First-principles data

DFT (r2SCAN) gives an O atom (bonded to 1 In and 2 Ga; 2.69 Å from the defect) at an O vacancy (charge 0; the missing O was bonded to 2 Ga and 1 Zn; nearest metals Ga at 1.6 Å, Ga at 1.7 Å, Zn at 2.6 Å, Ga at 3.3 Å and Zn at 3.5 Å) in a-InGaZnO$_{4}$ (low density, 5.24 g/cc) (remark: not checked against measurements; a learned potential made the glass; with the core hole its sign may differ) an initial-state O 1s binding-energy shift (relative to its element's mean in the defect-free film) of 0.47 eV and an initial-state O 1s binding-energy shift (relative to the same atom without the defect) of -0.06 eV.